DFT results

Formula	Case	Functional	Remark	Result
thermally driven ALD of TaSi2 on (10-12)-oriented, Si-terminated TaSi2 with the pulse sequence Ta((CH3)3CN)(N(CH3)2)3 → SiH3Cl	doses: 10 Pa for 2 s then 100 Pa for 10 s, with 5 s purges	a mean-field microkinetic model on optB88-vdW//rev-vdW-DF2 (worse than guessing on published processes)	this model missed its lab check; growth from the precursor alone may be false; the model has no sink for the precursor's carbon, so any that stays limits growth; some by-products' volatility is assumed; saturation is unsure, as dense layers rebuild the surface; no growth of TaSi2, with solid Si3N4 favoured; that may be false, as this functional puts deposition too far uphill; the precursor alone deposits more if its residues can form a compound	net Si growth per cycle at 300 °C 0.00 atoms/nm²; net Ta growth per cycle at 300 °C 0.00 atoms/nm²; net Si growth per cycle at 400 °C 0.00 atoms/nm²; net Ta growth per cycle at 400 °C 0.00 atoms/nm²
thermal ALD of TiSi2 on Si-terminated C54-TiSi2(111) using a TiBr4/Si2Cl6/H2 pulse sequence	doses: 10 Pa for 2 s then 100 Pa for 10 s then 100 Pa for 10 s, with 5 s purges	a mean-field microkinetic model on RPBE//rev-vdW-DF2 (worse than guessing on published processes)	this model missed its lab check; saturation is unsure, as dense layers rebuild the surface; no growth of TiSi2; that may be false, as this functional puts deposition too far uphill	net Si growth per cycle at 400 °C 0.00 atoms/nm²; net Ti growth per cycle at 400 °C 0.00 atoms/nm²
thermal ALD of WSi2 on Si-terminated tetragonal WSi2(112) from WF6, then SiH4, then H2	doses: 10 Pa for 2 s then 100 Pa for 10 s then 100 Pa for 10 s, with 5 s purges	a mean-field microkinetic model on r²SCAN+rVV10//rev-vdW-DF2 (worse than guessing on published processes)	this model missed its lab check; some by-products' volatility is assumed; saturation is unsure, as dense layers rebuild the surface; no growth of WSi2; that may be false, as this functional puts deposition too far uphill	net Si growth per cycle at 100 °C 0.00 atoms/nm²; net W growth per cycle at 100 °C 0.00 atoms/nm²